First-principles data

Compound, Space group, System, Theory, Remark, Result
monoclinic (P21/c) HfO2 with N on 1.56% of the anion sites and F on 1.56% of the anion sites, -, "stress-free, Hf32O62NF cell", r2SCAN, not checked against measurements, average high-frequency dielectric constant ε_∞ 4.56
3C-SiC, -, "La_C center, charge +3, La relaxed off the site, no free-carrier scattering", PBEsol (partly with r2SCAN force constants) + T-matrix and Boltzmann transport, "the same calculation in r2SCAN missed its lab check on dopants that give free carriers; the defect's scattering is probably a little low; may not be converged in the phonon mesh; from a small supercell, whose images affect the defect strongly", defect concentration for a 10% reduction in lattice thermal conductivity at 300 K 1.3e+18 cm⁻³; defect concentration for a 50% reduction in lattice thermal conductivity at 300 K 2.1e+19 cm⁻³
beta-Ga2O3, C2/m, "C on Ga's site, tetrahedral Ga site, charge +1, C relaxed off the site", HSE06, -, shortest C–O distance among the neighbors of C and of its initial site 1.29 Å; radial force constant for the shortest C–O contact (counting O atoms neighbouring C or its unrelaxed site) 35.2 eV/Å²; d(C–O) for the 2nd–3rd closest O neighboring C or its starting site 1.30 Å; C–O stretching force constant for the 2nd to 3rd nearest O atoms among the neighbors of C and of its initial site 29.1 eV/Å²; distance r(C–O) to the 4th nearest O (counting atoms neighbouring C or its site before relaxation) 2.60 Å; stretching constant k(C–O) for the 4th nearest O among atoms neighboring C or its starting site -1.6 eV/Å²
polar orthorhombic (Pca21) ZrO₂ with Sc on 6.25% of the cation sites and compensating vacancies on 1.56% of the O sites, -, "(111) film at +3% biaxial strain, one quasi-random Zr30Sc2O63 cell, uniform polarization reversal with oxygen crossing the cation planes, through Pbcm", HSE06 on r2SCAN+rVV10 geometries, not checked against measurements; the polar phase is strongly distorted, ferroelectric switching barrier 187.5 meV per formula unit
low-density amorphous InGaZnO₄ (5.24 g/cm³), -, "O atom (neighbours Ga at 1.96 Å (which has 5 O), In at 2.07 Å (5 O), In at 2.08 Å (4 O); 3.39 Å from the defect) at an O vacancy (charge +1; the missing O was bonded to 2 In and 1 Ga; nearest metals In at 1.9 Å, In at 2.0 Å, Ga at 2.1 Å, Ga at 2.9 Å and In at 3.5 Å)", r2SCAN, a learned potential made the glass; this form is never the stable one in HSE06, s-orbital spin population in the atom's PAW sphere 0.007 electrons; atomic p spin population (PAW sphere) 0.056 electrons
the reaction SiH3CH2CHCH2* → CH2CHCH2* + SiH3* on Si-terminated NiSi2(111), -, -, harmonic transition-state theory on optB88-vdW//rev-vdW-DF2, the same calculation in rev-vdW-DF2 missed its lab check on barriers, "log10 of the forward rate coefficient in s⁻¹ at 200 °C 1.2; log10 of the forward rate coefficient in s⁻¹ at 300 °C 3.3; log10 of the forward rate coefficient in s⁻¹ at 400 °C 4.8; log10 of the reverse rate coefficient in s⁻¹ per surface site at 300 °C, for unit coverages of the reacting species -0.5; log10 of the reactive sticking probability at 300 °C -5.7"
"reactant-side complex (gas-phase insertion, IrCl₃ + SiH₂ → Ir(SiH₂Cl)Cl₂)", -, triplet, PBE0-D3(BJ)//ωB97X-D3(BJ), not checked against measurements; strong spin-orbit coupling is left out, "H_rel (298 K, separated reactants as zero) -297.7 kJ/mol"
"Cu native-oxide surrogate, Cu₂O(100) with 5.6 bridging OH per square nanometer", -, "reaction OH* + AcOH → OAc* + H2O (AcOH = acetic acid), 1.43 nm² cell, gas at 10 Pa", transition-state theory on HSE06-D3(BJ)//r2SCAN+rVV10, r2SCAN+rVV10 missed its lab check on sticking probabilities, "Arrhenius activation energy at 250 °C, relative to the adsorbed state 0.45 eV; base-10 logarithm of the unimolecular rate constant from the adsorbed state in s⁻¹ at 250 °C 8.2; log10 of the reverse rate constant in s⁻¹ at 250 °C 12.2; log10 of the reactive sticking probability at 250 °C -1.5"
α-GaN, -, "Fᵢ–Mg_Ga pair, charge -2, atom: N with 3 Ga at 1.87 to 1.94 Å and 1 Mg at 2.11 Å, 2.1 Å from the defect", r2SCAN ΔSCF, such values missed their lab check, N 1s core-level binding energy shift from the defect-free crystal -1.80 eV; N 1s initial-state CLS vs. defect-free bulk -1.96 eV; core-hole screening component of the nitrogen 1s XPS chemical shift vs. the defect-free crystal 0.16 eV
"Rb–Sn pair (neutral atoms, isolated)", -, "lowest electronic state found, positive if the Sn end is positive", scalar-relativistic r2SCAN, -, electric dipole moment at an internuclear distance of 0.7 Å -4.09 D; electric dipole moment at an internuclear distance of 0.8 Å -4.84 D; electric dipole moment at an internuclear distance of 0.9 Å -5.00 D; electric dipole moment at an internuclear distance of 1 Å -5.43 D; electric dipole moment at an internuclear distance of 1.1 Å -5.92 D; electric dipole moment at an internuclear distance of 1.2 Å -6.36 D
the intermediate in the aqueous oxidation of the Si-Si bond of Si(GeH3)2(OH)-SiH3 (a cluster model of SiGe) by HO2⁻, -, "3 further explicit waters, etchant at 1 mol/L, multistep oxidation; at this point: adduct", ωB97M-V/SMD//B3LYP-D4, -, Si-Si WBO (bond to leaving group) 0.89; central Si atomic charge (IAO) 0.87 e; IAO-derived partial atomic charge on the Si being displaced 0.30 e
gaseous CrCl3, -, name: chromium trichloride, ωB97M-V//ωB97X-D3(BJ), spin-contaminated, Cr 3d character of the orbital vacated on vertical ionization 56 %; Cl 3p character of the orbital vacated on vertical ionization 41 %; RMS radius of the vertically ionized orbital 1.5 Å
the reaction Ru(tmm)* → Ru(CH2C(CH)CH2)* + H* on Ru(10-11), -, tmm: trimethylenemethane, RPBE//rev-vdW-DF2, -, activation energy from the adsorbed reactant 0.53 eV
tetragonal perovskite PbTiO₃, -, Ru_Pb center, r2SCAN, -, "shortest Ru–O separation, defect charge -1 2.06 Å; off-centre displacement of the Ru atom at charge -1 1.72 Å; shortest Ru–O separation, defect charge -2 2.05 Å; off-centre displacement of the Ru atom at charge -2 1.61 Å"
beta-Si₃N₄, -, "Sb_N center, on the N site with 3 Si neighbours at a mean 1.74 Å, net spin 0 μB at charge +2 and 1 μB at charge +1, in a metastable form at charge +2", HSE06, it has rearranged away from the named sites; one charge is never the lowest (negative U); such values missed their lab check, PL band width W(0 K) for electron capture by the +2 state 0.56 eV
Ti–O bond-breaking step in the wet etching of TiO₂ (modeled by the Ti(OH)₃-OTi(OH)₃ cluster) by aqueous HO₂⁻ with retention of the etchant's O–O bond, -, "3 further explicit waters, etchant at 1 mol/L, a path on which the metal first binds the new group", ωB97M-V/C-PCM//B3LYP-D4, "this method missed its lab check; includes the metal's uptake of water; the metal may hold too few waters; forms with a further bridge, which can be much lower, were left out", "IM3 free energy (ΔG) measured from the separate reactants at 25 °C with a new group other than water attached to the metal before bond cleavage -86.0 kJ/mol; ΔG(isolated reactants → H-transfer TS4) at 25 °C -39.9 kJ/mol; Gibbs energy of the fourth intermediate relative to the separated reactants (with the bond whole and a new group other than water on the metal, 25 °C) -63.5 kJ/mol; relative Gibbs energy of transition state 5 (Ti–O scission, 25 °C, separated reactants = 0) -35.5 kJ/mol; product-complex free energy at 25 °C, referenced to the free reactants -56.8 kJ/mol"
amorphous InGaZnO_x (In/Ga/Zn molar ratio 3/1/1), -, "O atom (neighbours In at 2.09 Å (which has 5 O), In at 2.19 Å (6 O), In at 2.27 Å (5 O), In at 2.27 Å (5 O); 2.54 Å from the defect) at an O vacancy (charge +1; the missing O was bonded to 3 In and 1 Zn; nearest metals In at 2.1 Å, In at 2.3 Å, Zn at 2.6 Å, In at 2.7 Å and Zn at 2.9 Å)", LAK on r2SCAN geometries, a learned potential made the glass; it may ionize in a larger cell; this form is never the stable one in HSE06, s-orbital spin population in the atom's PAW sphere 0.006 electrons; atomic p spin population (PAW sphere) 0.024 electrons
aqueous conversion of [WOF₆]²⁻ to [WF₇(OH)]²⁻ by uptake of one neutral HF molecule, -, -, LC-ωPBE-D3(BJ)/SMD//B3LYP-D4 with no outer waters, "not checked against measurements, and ωB97M-V/SMD's mean absolute error on binding constants is 8.1 log units", log K at 25 °C -17.0
gaseous CuF2, -, name: copper difluoride, ωB97X-D3(BJ), -, harmonic frequency 1 of 4 (lowest to highest) 190 1/cm; harmonic frequency 2 of 4 (lowest to highest) 191 1/cm; harmonic frequency 3 of 4 (lowest to highest) 615 1/cm; harmonic frequency 4 of 4 (lowest to highest) 741 1/cm
gas-phase dissociation Ge(OEt)4⁻ → Ge(OEt)3 + OEt⁻, -, -, ωB97M-V//ωB97X-D3(BJ), not checked against measurements; the ion is at best metastable, reaction energy for dissociation at 0 K 2.30 eV
t-phase HfO₂ (P42/nmc) with 6.25% Y (cation-site basis) and 1.56% compensating O vacancies (O-site basis), -, "clamped to the polar phase's (111) plane at +2% biaxial strain, in its own lowest orientation, one quasi-random Hf30Y2O63 cell", LDA, "not checked against measurements; the tetragonal cell is distorted, and is tetragonal only on average", shortest pseudocubic lattice parameter 5.047 Å; intermediate pseudocubic lattice parameter 5.063 Å; long-axis lattice parameter of the pseudocubic cell 5.142 Å
the gas-phase dissociation ReO2Br → ReO2 + Br, -, -, CCSD(T)//ωB97X-D3(BJ), not checked against measurements; some of this molecule's thresholds have a large triples correction, ΔE_diss(0 K) 4.15 eV
Sb-doped wurtzite AlN with Sb on 16.7% of cation sites, -, "stress-free, one quasi-random Al40Sb8N48 cell, single domain", r2SCAN, not checked against measurements, C11 312 GPa; C12 110 GPa; C13 95 GPa; C33 326 GPa; C44 92 GPa
gaseous Ti(NH2)(NMe2)⁻, -, "doublet, anion of: amido(dimethylamido)titanium", PBE0-D3(BJ)//ωB97X-D3(BJ), -, E_el(quartet) − E_el(doublet) 0.28 eV